First-principles data

Formula  Case  Method  Remark  Energy cost of dividing into two surface-bound clusters with 4 and 2 atoms [eV]  Energy cost of dividing into two surface-bound clusters with 3 and 3 atoms [eV]
6-atom iron cluster on an unsupported MoS2 monolayer with one out of 16 upper-layer S atoms missing  lowest-energy isomer identified, without surface reaction  r²SCAN+rVV10  this method missed its lab check; each separated part has a vacancy of its own; rests on an intact structure that is metastable against reacting with the surface  0.32  0.28